DFT results

## PdTiO4 [Cmmm]
r2SCANh results
atomic volume: 10.4 Å³ per atom